{"compound": "(11-20) MnNiSeTe surface", "space_group": "P3m1", "system": "5.8 Å film", "method": "r2SCAN", "remark": "doubtful", "work function [eV]": 5.17}